Computed values

PbSrTi2O6 (Pmm2), on the lattice of BaSrTi2O6; PBEsol0; calculated energy band gap 4.09 eV; vs experiment: Pb0.5Sr0.5TiO3 (alloy): optical gap = 3.55 eV (film)
VNbO4 (Pmma), -3% uniaxial strain along [010]; LDA; calculated energy band gap 0.00 eV
Ti3Nb3Al2C4 (P-3m1), -1% biaxial strain in the (0001) plane; rSCAN; calculated energy band gap 0.00 eV
Sc2GeSiO7 (Cm); HSEsol; calculated energy band gap 6.48 eV